With HSE06 hybrid DFT, we obtain for neutral V(W) (site 2 of 2) in orthorhombic TiW2MoAl12 (Pmm2) (32 atoms/cell) a density of states within about 0.4 eV of the Fermi level of 0.233 states/eV per atom.
Calculations on a neutral Au-on-In antisite (next to 3 Ag, 5 Au and 2 In) in Au3Ag2In3 (C2/m) (24-atom cell) with OFR2 yield a density of states within about 0.4 eV of the Fermi level of 0.320 states/eV per atom.
Calculations on N(O) (next to 1 Ru and 2 W) in orthorhombic RuWO5 (Amm2) ((100) biaxial strain ε∥ = -0.75% (ordered-cell indexing), 20% N) with DFT (PBEsol) yield a density of states within about 0.4 eV of the Fermi level of 0.457 states/eV per atom.
With optPBE-vdW, we obtain for orthorhombic La4Lu2IrTe2 (Amm2) a density of states within about 0.4 eV of the Fermi level of 0.998 states/eV per atom.
Calculations on monoclinic Pt8GaCu7 (P2/m) (far configuration) with r2SCAN meta-GGA yield a density of states within about 0.4 eV of the Fermi level of 0.461 states/eV per atom.
With HSE06 hybrid DFT, we obtain for triclinic Sr2Ca3Ir2 (P-1) a density of states within about 0.4 eV of the Fermi level of 0.399 states/eV per atom.
Calculations on a neutral H interstitial in Pd3Al (P4/mbm) (32-atom cell) with DFT (PBEsol) yield a density of states within about 0.4 eV of the Fermi level of 0.524 states/eV per atom.
Calculations on Ag(Au) in tetragonal Y5Au2Sb (I4/mcm) (1/8 substitution) with r2SCAN meta-GGA yield a density of states within about 0.4 eV of the Fermi level of 0.784 states/eV per atom.